[r²SCAN+rVV10] TiN(111) with a full monolayer of O at the next-layer N lattice sites and 1/3 ML H bonded to O, reaction O-H* + MoO2(acac)2 → O-MoO2(acac)* + Hacac (MoO2(acac)2 = bis(acetylacetonato)dioxomolybdenum), surface cell area 1.62 nm² (remark: other bonds change too): Mo–O bond length of the newly formed bond in the product = 2.12 Å